Within GGA-PBEsol, substitutional C on the N site (C_N) (site 2 of 4) in TaMoN₂ in P3m1 (1-in-16 replacement) is found to have a cell parameter a of 2.878 Å, a c of 11.44 Å, a ⟨d⟩ from the doped site to its 6 NNs of 2.156 Å and a volume change per atom of 0.240 %.
Substitutional Sn on the Al site (Sn_Al) (4-fold site) in MgAl₂O₄ in R3m (1-in-8 replacement) was studied in PET-OMat-S (machine-learned potential), where its energy of substitution equals 4.66 eV.